Calculated properties

LDA run on CaSb2O4 (C2/m), sheet, 2 layers finished: cleavage energy E_cl = 0.22 J/m²
AM05 run on HfTa2TiSi2 (Pmc21) finished: ΔH_f = -0.73 eV per atom
LDA run on SrCa4S5 (C2/m), (100) surface, 11.6 Å film (remark: doubtful: it includes the strain energy of another functional's geometry) finished: surface energy σ = 1.32 J/m²
MACE-MPA-0 (machine-learned potential) run on In2CrTeO8 (Cmmm) finished: shear modulus (VRH average) = 65.37 GPa, modulus of elasticity (Hill average) = 171.3 GPa, Voigt-Reuss-Hill Poisson ratio ν_VRH = 0.310, polycrystalline longitudinal sound velocity = 6.259 km/s, v_t (polycrystal) = 3.281 km/s, θ_D from elastic constants = 474.1 K
MEAM (force field) run on TiNi4 (I4/m) finished: lowest optical-branch frequency at the BZ center (negative for an imaginary mode) = 159.1 cm-1
PBEsol run on Ta3Nb2CrC6 (P3m1, #156), neutral Ta-on-Nb antisite defect (Ta_Nb) (site 2 of 2), supercell size: 48 atoms finished: electronic density of states near the Fermi level (within about 0.4 eV) = 0.403 states/eV per atom, spin polarization around the Fermi energy = 15.97 %, net spin magnetisation per cell = 6.28 Bohr magnetons, highest spin moment of any atom = 1.578 Bohr magnetons
rVV10 run on Sb2SnSe5 (P1, #1), neutral Sb monovacancy (V_Sb) (site 1 of 2), relative to the pure elements, supercell of 32 atoms finished: formation energy = 1.25 eV
r²SCAN run on Ta3Nb2C5 (Immm), (010) surface, 4.4 Å film finished: surface energy σ = 1.78 J/m²
rVV10 run on stibnite Sb2S3 (Pnma, #62), Sb-site Cu (Cu_Sb) (5-fold site), site fraction 1/16 finished: net spin magnetisation per cell = 2 Bohr magnetons, highest spin moment of any atom = 0.475 Bohr magnetons
PBEsol run on Sc6MnAs2, (10-10) slab, ≈12-Å-thick layer with the outermost Sc substituted by La, indices in the ordered crystal's lattice basis finished: electronic density of states near the Fermi level (within about 0.2 eV) = 0.819 states/eV per atom, spin polarization around the Fermi energy = 8.19 %, highest spin moment of any atom = 0.075 Bohr magnetons
PBEsol run on RbNbCl6 (R-3m, #166) finished: calculated widest band gap in the vicinity of the Fermi level = 1.923 eV, calculated E_LUMO − E_HOMO = 1.923 eV
WC run on TaNb2N3 (P21/m) finished: electronic density of states near the Fermi level (within about 0.4 eV) = 0.208 states/eV per atom
PBEsol run on Bi3InSb2Te9, Sb-site Hf (Hf_Sb) (site 2 of 2) in a sheet, site fraction 1/4 finished: length of lattice vector a = 4.283 Å, cell length b = 11.33 Å, thickness between the outermost atoms = 7.486 Å, ⟨d_NN⟩ (dopant site, 6-fold coordination) = 2.896 Å, relative change in area per atom = -0.213 %
r2SCAN+rVV10 run on SrCaMnSe3 (Cmcm, #63), Se-site P (P_Se) (6-fold site), site fraction 1/18 (remark: not the ground state; doubtful: it includes the strain energy of another functional's geometry) finished: substitutional energy = 2.05 eV
HSE12s run on MoNiCu2 (P4mm, #99), (110) surface, film 7.3 angstroms in thickness finished: calculated E_g = 0.00 eV
LDA run on Mg2Y2Cu (Ibam), (010) surface, 13.5 Å film finished: electronic density of states near the Fermi level (within about 0.2 eV) = 0.994 states/eV per atom